Computed values

O guest atom in an interstitial hole of the asymmetric 86° (8 -9 1 5)/(4 -3 -1 -15) grain boundary of A3 (hcp) Ru, site ranked 1 of 143 from the most stable by a learned potential, 0.97 solute atoms per nm² by RPBE (remark: not checked against measurements) => energy change on moving the solute from its most stable site in bulk Ru to this site (negative if bound) -1.96 eV